1. α-cristobalite SiO₂(101) surface with 4.9 single silanol groups per nm², band of the O-H stretch of weakly hydrogen-bonded OH bonded to Si (one mode per cell) at the reacting site after the step O-H* + Hf(OiPr)4 → O-Hf(OiPr)3* + iPrOH, supercell cross-section 1.6 nm²: rev-vdW-DF2 (remark: the product may have lower forms) mean internuclear distance r of the bonds taking part in the stretch 0.977 Å
2. clean Si0.25Ge0.75(001)-2×1, band of the antisymmetric P-H stretch of PH2 bonded to Si (one mode per cell) at the reacting site after the step PH3(g) → PH2* + H* (at the two atoms of one dimer (bare Si and bare Si)), 2.5 nm² cell: r2SCAN+rVV10 (remark: the product may have lower forms) mean internuclear distance r of the bonds taking part in the stretch 1.424 Å, longitudinal interatomic force constant (Cartesian IFC) of the bond 19.5 eV/Å²
3. clean (100) face of germanium with p(2×2)-ordered buckled dimers, band of the antisymmetric C-H stretch of CH3 bonded to N (the lower in wavenumber of 2 such; 2 modes per cell) at the reacting site after the step Hf(NMe2)4 → Hf(NMe2)3* + NMe2*, supercell cross-section 1.3 nm²: GGA-PBEsol (remark: another conformer than in r2SCAN+rVV10; the product may have lower forms) mean internuclear distance r of the bonds taking part in the stretch 1.112 Å
4. amorphous InGaZnO₄ surface model (OH coverage = 6.9 nm⁻²), band of the O-H stretch of OH bonded to Ga and In (one mode per cell) at the reacting site after the step O-SiH2(NEt2)* + H2O → O-SiH2(OH)* + HNEt2 (earlier: SiH2(NEt2)2 binds at O-H and loses NEt2 as HNEt2), supercell cross-section 1.2 nm²: rev-vdW-DF2 (remark: one small patch, and a learned potential made the glass; the product may have lower forms) mean internuclear distance r of the bonds taking part in the stretch 0.973 Å
5. otherwise H-saturated Si(110) surface, band of the Si-H stretch of SiH bonded to Ge and two Si (2 modes per cell) at the reacting site after the step Si2H6(g) → Si2H5* + H* (at two bonded surface atoms (bare Si and bare Ge)), supercell cross-section 1.3 nm²: r2SCAN+rVV10 (remark: the product may have lower forms) mean internuclear distance r of the bonds taking part in the stretch 1.495 Å, longitudinal interatomic force constant (Cartesian IFC) of the bond 15.8 eV/Å²
6. hydroxylated α-Al₂O₃(0001) (15.3 bridging OH/nm²), band of the symmetric Hf-O stretch of OH bonded to Hf (mixed with the bend of OH bonded to Hf; antisymmetric Al-O stretch of OH bonded to two Al; one mode per cell) at the reacting site after the step O-H* + O-Hf(OH)3* → (O)2Hf(OH)2* + H2O (earlier: HfCl4 binds at O-H and loses Cl as HCl, then H2O replaces the grafted group's Cl with OH, releasing HCl (three times)), supercell cross-section 1.4 nm²: r2SCAN+rVV10 (remark: the product may have lower forms) mean internuclear distance r of the bonds taking part in the stretch 1.997 Å, longitudinal interatomic force constant (Cartesian IFC) of the bond 17.5 eV/Å²
7. clean Ir(111), band of the Ir-H stretch of IrH bonded to 9 Ir (one mode per cell) at the reacting site after the step Pt(MeCp)Me3 → C9H15Pt* + H* (Pt(MeCp)Me3 dissociates at a C-H bond of the ring's methyl), supercell cross-section 1.0 nm²: r2SCAN+rVV10 (remark: the product may have lower forms) mean internuclear distance r of the bonds taking part in the stretch 1.593 Å, longitudinal interatomic force constant (Cartesian IFC) of the bond 16.3 eV/Å²